Computed values

| crystal | system | functional | remark | vertical level above valence band of bixbyite In2O3 (charge +1 to 0) [eV] | E_rel (q: +1 → 0, after the vertical transition) [eV] | vertical level above valence band of bixbyite In2O3 (charge 0 to +1) [eV] | E_rel (q: 0 → +1, after the vertical transition) [eV] | ΔQ (+1/0) [amu^½ Å] |
|---|---|---|---|---|---|---|---|---|
| oxygen interstitial (O_i) in the vicinity of the bixbyite In2O3(001)–amorphous Al2O3 interface | 7.5 Å into the bixbyite In2O3 from interface 1, bonded to 1 In + 2 O at charge +2, bonded to 4 In at charge -2 | HSE06 | one site in one model; this method missed its lab check; includes rebonding | 2.69 | 1.58 | 0.35 | 0.77 | 3.3 |